Calculated properties

Calculations on RbAlSiO4 (P63) with DFT (r2SCAN) yield an average QTAIM charge of Rb of 0.88 e, an average QTAIM charge of Al of 2.58 e, an average QTAIM charge of Si of 3.34 e and an average QTAIM charge of O of -1.70 e.

With DFT (r2SCAN), we obtain for La<sub>2</sub>Au<sub>3</sub>ZnSn<sub>4</sub> intermetallic (No. 115) an imaginary part of the dielectric constant due to interband transitions at 3 eV of 15 and an imaginary part of the dielectric constant due to interband transitions at 5 eV of 6.3.

With r²SCAN+rVV10, we obtain for RhAuBi<sub>4</sub> intermetallic (No. 123) a bare intraband plasma frequency ħω_p of 5.31 eV, a smallest principal value of unscreened ħω_p of 5.25 eV, an energy of the lowest-lying plasmon of 13.87 eV, a −ε′/ε″ (633 nm) of 0.19, a solar absorptance of an opaque sample of 35 % and a daylight transmittance of a 10 nm film of 20 %.

Calculations on C15H10BrHgI2N3O (P21/m) with r²SCAN+rVV10 yield an average QTAIM charge of Br of -0.11 e.